Calculated properties

Task: estimate the rev-vdW-DF2 result for Ru(Me-amd) adsorbed on Al-terminated RuAl(100) (Me-amd: N,N'-dimethylacetamidinate).
Answer: shortest Ru-Al distance (adsorbate Ru, surface Al) 2.37 Å, shortest Ru(adsorbate)–Ru(surface) bond length 2.87 Å, shortest N-Al distance (adsorbate N, surface Al) 1.96 Å, longest Ru-N bond length in the adsorbate 2.40 Å, longest C-N bond length in the adsorbate 1.47 Å and adsorbate Ru–C bond length 2.13 Å